First-principles data

When a Cl atom (bonded to Hf, and to Cu of the surface; one of 3 alike) of intact adsorbed HfCl4 on pristine copper (111) substrate (coverage 1.14 × 10¹⁴ cm⁻²) is calculated with RPBE ΔSCF on r2SCAN+rVV10 geometries (remark: not checked against measurements), the Cl 2p3/2 binding energy shift relative to Cl bonded to Hf in gas-phase HfCl4 (work function of the adsorbate-free surface added) is -2.87 eV.
When a Cl atom (in C2H6ClSi; bonded to Si) of reacted SiMe2Cl2 (split into C2H6ClSi (on Co) and Cl (on Co and Si)) on bare CoSi2(111), ending in a Si-Co-Si trilayer (coverage 0.91 per nm²) is calculated with RPBE ΔSCF on r2SCAN+rVV10 geometries (remark: not checked against measurements; other products may be lower), the core-level Cl 2p3/2 binding-energy shift (relative to Cl bonded to Si in gaseous SiMe2Cl2, after adding the adsorbate-free surface's work function) is -2.39 eV.
We ran PBEsol ΔSCF on r2SCAN+rVV10 geometries on a Cl atom (bonded to B, and to Hf of the surface; one of 2 alike) of intact adsorbed BCl3 on bare monoclinic HfO2(-111) (coverage 0.76 per nm²) (remark: not checked against measurements) and found that its Cl 2p3/2 binding energy shift relative to Cl bonded to B in gas-phase BCl3 is -2.65 eV.
We ran HSE06 ΔSCF on r2SCAN+rVV10 geometries on a Cl atom (in Cl2Si; bonded to Si; one of 2 alike) of reacted SiCl2 (inserted into a surface Ge-Si bond) on Si0.5Ge0.5(100)(2×1) surface with one hydrogen atom bonded to each end of every dimer (coverage 0.82 × 10¹⁴ cm⁻²) (remark: not checked against measurements; one random arrangement of the alloy; other products may be lower) and found that its Cl 2p3/2 binding energy shift relative to Cl bonded to Si in gas-phase SiCl2 is -2.04 eV.
When a Cl atom (bonded to Ta, and to 2 Ru of the surface) of intact adsorbed TaCl5 on O-precovered Ru(0001) (0.25 ML, hcp sites, 2×2) (coverage 0.99 × 10¹⁴ cm⁻²) is calculated with PBEsol ΔSCF on r2SCAN+rVV10 geometries (remark: not checked against measurements), the Cl 2p3/2 binding energy shift relative to Cl bonded to Ta in gas-phase TaCl5 (2.27 Å from its heavy neighbor), with the adsorbate-free surface's work function added is -1.97 eV.
When a Cl atom (in Cl3Ti; bonded to Ti; accepting an H bond from N; Cl-Ti 2.43 Å) of the adsorbed product of the step N-H* + TiCl4 → N-TiCl3* + HCl on (111)-oriented TiN with one NH on every N site of the next growth layer (coverage 1.08 × 10¹⁴ cm⁻²) is calculated with RPBE ΔSCF on r2SCAN+rVV10 geometries (remark: not checked against measurements; an idealized termination; the product may have lower forms), the Cl 2p3/2 binding energy shift relative to Cl bonded to Ti in gas-phase TiCl4 (work function of the adsorbate-free surface added) is -6.02 eV.
We ran r2SCAN ΔSCF on r2SCAN+rVV10 geometries on a Cl atom (in Cl2Ge; bonded to Ge) of reacted GeCl4 (split into Cl3Ge (on Ni and Si) and Cl (on Si)) on bare (010) surface of NiSi (space group Pnma, b < a and b < c) (coverage 0.89 × 10¹⁴ cm⁻²) (remark: not checked against measurements; the thin slab distorts; the surface is metastable, as it has a lower form; other products may be lower; a charge-transfer final state, so the main line may lie higher) and found that its Cl 2p3/2 binding energy shift relative to Cl bonded to Ge in gas-phase GeCl4 (work function of the adsorbate-free surface added) is -3.03 eV and its screening term in ΔEB(Cl 2p3/2) relative to Ge-bound Cl in GeCl4(g), with the adsorbate-free work function φ added to the Fermi-referenced EB is -2.51 eV.
When a Cl atom (in Cl3Zr; bonded to Zr; one of 3 alike) of reacted ZrCl4 (split into Cl3Zr (on O) and Cl (on Si)) on dried amorphous SiO2, with strained, exposed Si and 1.4 free OH per nm² (coverage 0.69 per nm²) is calculated with HSE06 ΔSCF on r2SCAN+rVV10 geometries (remark: not checked against measurements; one small patch, and a learned potential made the glass; the surface is metastable, as it has a lower form; other products may be lower), the Cl 2p3/2 binding energy shift relative to Cl bonded to Zr in gas-phase ZrCl4 is -0.77 eV.
We ran HSE06 ΔSCF on r2SCAN+rVV10 geometries on a Cl atom (bonded to Ta, and to Al of the surface; Cl-Ta 2.62 Å, Cl-surface Al 2.19 Å) of intact adsorbed TaCl5 on a-Al2O3 with F coverage of 7.2 nm⁻² (coverage 0.90 × 10¹⁴ cm⁻²) (remark: not checked against measurements; one small patch, and a learned potential made the glass; the surface is metastable, as it has a lower form; a bond of the surface opens) and found that its Cl 2p3/2 BE relative to that of Cl bound to Ta in TaCl5 vapor (2.27 Å from the adjacent heavy atom) is -0.19 eV.
We ran r2SCAN ΔSCF on r2SCAN+rVV10 geometries on a Cl atom (bonded to Mo; one of 2 alike) of intact adsorbed MoO2Cl2 on clean (110)-oriented GaAs surface (coverage 0.74 × 10¹⁴ cm⁻²) (remark: not checked against measurements; less sure, as electrons probably drifted into a level that the hole pulls down) and found that its Cl 2p3/2 binding energy shift relative to Cl bonded to Mo in gas-phase MoO2Cl2 is -3.25 eV and its Cl 2p3/2 final-state shift (screening part only) vs. Mo-bonded Cl in MoO2Cl2(g) is -2.09 eV.
We ran r2SCAN ΔSCF on r2SCAN+rVV10 geometries on a Cl atom (bonded to Al, and to Si of the surface) of intact adsorbed AlMe2Cl on p(2×2) asymmetric-dimer reconstruction of clean Si(100) (coverage 0.85 × 10¹⁴ cm⁻²) (remark: not checked against measurements; partly dissociated, with a bond stretched by over 18%; at best metastable, as a reacted form is lower) and found that its core-level Cl 2p3/2 binding-energy shift (relative to Cl bonded to Al in gaseous AlMe2Cl) is -0.75 eV, its initial-state part of the Cl 2p3/2 shift (relative to Cl bonded to Al in gaseous AlMe2Cl) is 1.66 eV and its final-state (screening) part of the Cl 2p3/2 shift (relative to Cl bonded to Al in gaseous AlMe2Cl) is -2.41 eV.
We ran RPBE ΔSCF on r2SCAN+rVV10 geometries on a Cl atom (in CH3Cl2Si; bonded to Si, and to Ir of the surface) of reacted SiMeCl3 (split into CH3Cl2Si (on Ir and O) and Cl (on Ir)) on Ir(111), with a quarter layer of O in fcc hollows (2×2) (coverage 0.98 per nm²) (remark: not checked against measurements; other products may be lower) and found that its core-level Cl 2p3/2 binding-energy shift (relative to Cl bonded to Si in gaseous SiMeCl3, after adding the adsorbate-free surface's work function) is -1.53 eV.
We ran HSE06 ΔSCF on r2SCAN+rVV10 geometries on a Cl atom (no bond to the surface; accepting 5 H bonds from N) of reacted HCl (split into Cl (with no bond to the surface) and H (on N)) on β-Si3N4(0001) with 6.0 NH2 and 6.0 NH per nm² (coverage 0.67 per nm²) (remark: not checked against measurements; other products may be lower) and found that its Cl 2p3/2 binding energy shift relative to Cl bonded to H in gas-phase HCl is -6.12 eV.
When a Cl atom (bonded to S; one of 2 alike) of intact adsorbed SOCl2 on pristine rhodium (111) substrate (coverage 1.01 × 10¹⁴ cm⁻²) is calculated with PBEsol ΔSCF on r2SCAN+rVV10 geometries (remark: not checked against measurements; at best metastable, as a reacted form is lower), the Cl 2p3/2 binding energy shift relative to Cl bonded to S in gas-phase SOCl2 (work function of the adsorbate-free surface added) is -3.53 eV.
When a Cl atom (bonded to In of the surface) of the adsorbed product of the step HfCl4 → HfCl3* + Cl* on clean (110)-oriented InP surface (coverage 0.68 × 10¹⁴ cm⁻²) is calculated with HSE06 ΔSCF on r2SCAN+rVV10 geometries (remark: not checked against measurements; the product may have lower forms), the Cl 2p3/2 binding energy shift relative to Cl bonded to Hf in gas-phase HfCl4 is -3.65 eV.
We ran PBEsol ΔSCF on r2SCAN+rVV10 geometries on a Cl atom (in Cl4Ta; bonded to Ta, and to In of the surface) of reacted TaCl5 (split into Cl4Ta (on In and O) and Cl (on Ga)) on a-InGaZnO4 with OH coverage of 6.9 nm⁻² (coverage 0.86 × 10¹⁴ cm⁻²) (remark: not checked against measurements; one small patch, and a learned potential made the glass; the surface is metastable, as it has a lower form; other products may be lower) and found that its Cl 2p3/2 binding energy shift relative to the average over inequivalent Cl atoms bonded to Ta in gas-phase TaCl5 is -2.60 eV.
We ran r2SCAN ΔSCF on r2SCAN+rVV10 geometries on a Cl atom (in Cl3MoO; bonded to Mo, and to Ru of the surface) of reacted MoOCl4 (split into Cl3MoO (on Al and Ru) and Cl (on Al and Ru)) on clean (110)-oriented RuAl surface (coverage 1.00 × 10¹⁴ cm⁻²) (remark: not checked against measurements; other products may be lower) and found that its Cl 2p3/2 binding energy shift relative to Cl bonded to Mo in gas-phase MoOCl4 (work function of the adsorbate-free surface added) is -2.25 eV, its Cl 2p3/2 CLS in the initial-state approximation, relative to Cl bonded to Mo in gas-phase MoOCl4, after addition of the adsorbate-free slab's work function is 0.07 eV and its screening term in ΔEB(Cl 2p3/2) relative to Mo-bound Cl in MoOCl4(g), with the adsorbate-free work function φ added to the Fermi-referenced EB is -2.32 eV.
We ran r2SCAN ΔSCF on r2SCAN+rVV10 geometries on a Cl atom (bonded to 3 Mo of the surface) of reacted HfCl4 (split into Cl3Hf (on Mo and O) and Cl (on Mo)) on 0.5 ML O(3-fold hollow)/Mo(110)-(2×1) (coverage 0.89 × 10¹⁴ cm⁻²) (remark: not checked against measurements; other products may be lower) and found that its Cl 2p3/2 binding energy shift relative to Cl bonded to Hf in gas-phase HfCl4 (work function of the adsorbate-free surface added) is -2.19 eV, its Cl 2p3/2 CLS in the initial-state approximation, relative to Cl bonded to Hf in gas-phase HfCl4, after addition of the adsorbate-free slab's work function is 0.67 eV and its screening term in ΔEB(Cl 2p3/2) relative to Hf-bound Cl in HfCl4(g), with the adsorbate-free work function φ added to the Fermi-referenced EB is -2.86 eV.
When a Cl atom (in Cl3Mo; bonded to Mo, and to 3 W of the surface) of the adsorbed product of the step MoCl4* → MoCl3* + Cl* (earlier: MoCl5 dissociates at its bond to Cl) on pristine tungsten (110) substrate (coverage 0.88 × 10¹⁴ cm⁻²) is calculated with RPBE ΔSCF on r2SCAN+rVV10 geometries (remark: not checked against measurements; the product may have lower forms), the Cl 2p3/2 binding energy shift relative to Cl bonded to H in gas-phase HCl (work function of the adsorbate-free surface added) is -2.82 eV.
When a Cl atom (bonded to 3 Pd of the surface) of the adsorbed product of the step MoO2Cl2 → MoO2Cl* + Cl* on pristine palladium (111) substrate (coverage 0.95 × 10¹⁴ cm⁻²) is calculated with RPBE ΔSCF on r2SCAN+rVV10 geometries (remark: not checked against measurements; the product may have lower forms), the Cl 2p3/2 binding energy shift relative to Cl bonded to Mo in gas-phase MoO2Cl2 (work function of the adsorbate-free surface added) is -3.29 eV.
We ran r2SCAN ΔSCF on r2SCAN+rVV10 geometries on a Cl atom (in Cl3Hf; bonded to Hf; Cl-Hf 2.34 Å) of the adsorbed product of the step O-H* + HfCl4 → O-HfCl3* + HCl on hydroxyl-covered anatase TiO2(001) with a terminal OH density of 4.7 × 10¹⁴ cm⁻² (coverage 0.78 × 10¹⁴ cm⁻²) (remark: not checked against measurements; the real surface's full reconstruction is left out; the product may have lower forms) and found that its Cl 2p3/2 binding energy shift relative to Cl bonded to Hf in gas-phase HfCl4 is -1.59 eV, its Cl 2p3/2 BE shift, initial-state part (reference: Cl bonded to Hf in gas-phase HfCl4) is -0.53 eV and its Cl 2p3/2 final-state shift (screening part only) vs. Hf-bonded Cl in HfCl4(g) is -1.06 eV.
When a Cl atom (bonded to Hf, and to Ta of the surface; one of 4 alike) of intact adsorbed HfCl4 on structurally distorted (100)-oriented cubic TaN with a bare surface (coverage 0.65 × 10¹⁴ cm⁻²) is calculated with RPBE ΔSCF on r2SCAN+rVV10 geometries (remark: not checked against measurements; the thin slab distorts; the surface is metastable, as it has a lower form; the slab is probably too thin, so it may be 0.4 eV off), the Cl 2p3/2 binding energy shift relative to Cl bonded to Hf in gas-phase HfCl4 (work function of the adsorbate-free surface added) is -2.98 eV.
When a Cl atom (bonded to Ta, and to Al of the surface; one of 4 alike) of intact adsorbed TaCl5 on clean (110)-oriented NiAl surface (coverage 1.08 × 10¹⁴ cm⁻²) is calculated with PBEsol ΔSCF on r2SCAN+rVV10 geometries (remark: not checked against measurements), the Cl 2p3/2 binding energy shift relative to Cl bonded to Ta in gas-phase TaCl5 (2.32 Å from its heavy neighbor), with the adsorbate-free surface's work function added is -1.80 eV.